DFT results

NbZrHf2N3 (R3m, rhombohedral), (11-20) slab, t_film = 4.8 Å by r2SCAN meta-GGA → density of states within about 0.2 eV of the Fermi level 0.627 states/eV per atom
Ga2Fe3Nb (P-3m1, trigonal) by PBEsol+DMFT → largest lasting moment of a d shell in the paramagnet 0.670 μB, largest instantaneous moment of a d shell 1.819 μB, mass enhancement of the quasiparticles 1.659
In2CrSe4 (Imma, orthorhombic) by HSE06 hybrid DFT → net magnetic moment 0.52 μB/atom
MoTaSe3Te (Pmm2, orthorhombic), neutral molybdenum-site vacancy (next to 4 Se and 2 Te), 24-atom supercell by r2SCAN meta-GGA (remark: doubtful: the cells may differ in a second way, such as a distortion that only some of them made, so their differences needn't come from the stated change) → density of states within about 0.4 eV of the Fermi level 0.391 states/eV per atom